First-principles data

[PBEsol on r2SCAN geometries] Ru in P63/mmc, Ti on Ru's site at the top of the slip by 1/3[-12-10] on (10-10) (remark: not checked against measurements; the reference site may not be converged): ΔE_seg (site adjacent to the fault plane, nearest position, negative = segregation favored) = -0.462 eV